Q: What does MACE-MPA-0 (machine-learned potential) give for Ti₃NiSi₄ (titanium nickel silicide) (Pm) ([001] axis strained uniaxially by +0.75%)?
A: The strain energy is 0.209 meV atom⁻¹ and the axial stress under uniaxial loading (tensile positive) is 0.651 GPa.

Task: estimate the GFN1-xTB (tight binding) result for ordered InP₀.₅As₀.₅ (P4̄m2) ((001) biaxial strain, ε = -1.5%).
Answer: mean atomic volume 26.9 A^3/atom

Task: estimate the DFT (PBE) result for Sr2IrVO6 (I4/m).
Answer: calculated E_g (direct) 0.182 eV

Q: What does DFT (PBEsol) give for Zr₂TiC (zirconium titanium carbide) (P6₃/mmc) ((0001) biaxial strain, ε = -1.6%)?
A: The mean atomic volume is 16.5 A^3/atom.